{"compound": "(001) silicon with a SiO2 overlayer", "system": "Si dangling bond (backed by three Si, a model of the Pb1 centre) near the interface, 0.6 Å into the Si from interface 2, total charge 0, reaction: Si-H + NH3 → Si-NH2 + H2", "method": "r²SCAN+rVV10", "remark": "one path at one site in one model; an end point may not be fully relaxed; the path dips below its start; not checked against measurements", "relative energy of the initial configuration (zero: neutral passivated defect alone + gaseous NH3) [eV]": 0.65}
{"compound": "threefold-coordinated Si atom bonded to two N and one O, close to the Si4O5N2/Si(001) interface", "system": "1.9 Å into the amorphous Si4O5N2 from interface 1, total charge 0, reaction: Si-H + NH3 → Si-NH2 + H2", "method": "HISS", "remark": "one path at one site in one model; an end point may not be fully relaxed; the path dips below its start; not checked against measurements", "relative energy of the initial configuration (zero: neutral passivated defect alone + gaseous NH3) [eV]": -0.08}
{"compound": "silicon dangling bond backed by one germanium, one oxygen and one silicon atom near the interface of HfO2/SiO2 on Si0.75Ge0.25(001) strained to the silicon lattice", "system": "0.6 Å into the Si0.75Ge0.25 from interface 1, the upper (001) face of Si0.75Ge0.25 against SiO2, total charge 0, reaction: Si-H + NH3 → Si-NH2 + H2", "method": "HSE", "remark": "one path at one site in one model; the molecule starts bonded to another atom; an end point may not be fully relaxed; not checked against measurements", "relative energy of the initial configuration (zero: neutral passivated defect alone + gaseous NH3) [eV]": -1.70}
{"compound": "a Si dangling bond (backed by three C) near the interface of SiO2 on the polar faces of 4H-SiC", "system": "0.8 Å into the 4H-SiC from interface 1, the Si face, (0001), of 4H-SiC against SiO2, total charge 0, reaction: Si-H + NH3 → Si-NH2 + H2", "method": "r²SCAN", "remark": "one path at one site in one model; the bonds that change differ from those named; not checked against measurements", "relative energy of the initial configuration (zero: neutral passivated defect alone + gaseous NH3) [eV]": 0.26, "energy of the final configuration relative to an isolated uncharged passivated centre and one NH3 molecule in vacuum [eV]": 0.39}
{"compound": "three-coordinated Si defect (2 × Si, 1 × O neighbors) near the interface of Si(001) with a SiO2/HfO2 stack, SiO2 next to the Si", "system": "0.5 Å into the Si from interface 4, the lower (001) face of Si against SiO2, total charge 0, reaction: Si-H + NH3 → Si-NH2 + H2", "method": "RPBE", "remark": "one path at one site in one model; not checked against measurements", "relative energy of the initial configuration (zero: neutral passivated defect alone + gaseous NH3) [eV]": -0.77, "transition-state energy relative to the isolated neutral passivated site and gas-phase NH3 [eV]": 1.74}